{"compound": "wurtzite GaN", "space_group": "P63mc", "system": "vacancy of Ga next to interstitial H, charge -1, spin 1/2, about C1 symmetry, nucleus: Ga with 4 N at 1.93 to 1.96 Å, 1.93 Å from the atom with the most spin", "method": "r2SCAN on HSE06 geometries", "remark": "the isotropic part lacks core polarization; in a test radical the isotropic part was over 25% off the all-electron value", "isotropic ⁶⁹Ga hyperfine coupling a [MHz]": -99.0, "axial ⁶⁹Ga hyperfine coupling b (A∥ = a + 2b) [MHz]": 1.16}